[RPBE ΔSCF on r2SCAN+rVV10 geometries] pristine Cu(100), surface Cu atom (bonded to 8 Cu, and to Si of the adsorbate; level with the adsorbate-free surface's top heavy atom) beside reacted trisilylamine (split into H8NSi3 (on Cu) and H (on Cu)), coverage 0.99 per nm² (remark: its lab check passed, but had no case like this; other products may be lower): core-level Cu 2p3/2 binding energy (from the Fermi level, calibrated to one measured line) = 932.73 eV, core-level Cu 2p3/2 binding-energy shift (relative to the substrate's own line) = -0.08 eV